Q: What does Boltzmann equation in PET-MAD, on a structure that the potential relaxed and DFT didn't give for K2BaMgI6 [Cmc2_1] (temperature: 300)?
A: The mean width of the phonons, as a share of their frequency, at 300 K by the Boltzmann equation in a learned potential is 6.14 %.

Task: estimate the Boltzmann equation in PET-MAD, on a structure that the potential relaxed and DFT didn't result for K4MgP14 [P2/c] (temperature: 300).
Answer: mean width of the phonons, as a share of their frequency, at 300 K by the Boltzmann equation in a learned potential 13.00 %

Q: What does Boltzmann equation in PET-MAD, on a structure that the potential relaxed and DFT didn't give for Ba2CaScN3 [Cmce] (temperature: 300)?
A: The mean width of the phonons, as a share of their frequency, at 300 K by the Boltzmann equation in a learned potential is 17.96 %.

Task: estimate the Boltzmann equation in PET-MAD, on a structure that the potential relaxed and DFT didn't result for KSrI3 [R3c] (temperature: 300).
Answer: mean width of the phonons, as a share of their frequency, at 300 K by the Boltzmann equation in a learned potential 7.30 %